## Ta(C4H3O6)(OH)4²⁻ (aq), distorted octahedral, singlet, ligand bound by 1 alcohol O and 1 carboxyl O, protonated at alcohol O; ligand, in any protonation state: L-tartrate
B3LYP-D4/C-PCM with no outer waters results
Ta–O (ligand alcohol) bond distance: 1.982 Å
bond length r(Ta–O) to the ligand's carboxyl group: 2.176 Å
shortest Ta–O(hydroxide) distance: 1.950 Å
maximum Ta–O bond length to a hydroxide ligand: 1.989 Å